Computed values

| crystal | symmetry | system | functional | volume [Å³/atom] |
|---|---|---|---|---|
| Sc6O | P-31m | at 0.5 GPa | MACE-MPA-0 (machine-learned potential) | 21 |